Ti2IrCu (space group P4/mmm) | DFT-PBEsol | theoretical band gap: 0.0 eV
Pt$_3$Al (space group Pm$\bar{3}$m) | DFT-PBE | bulk modulus: 222 GPa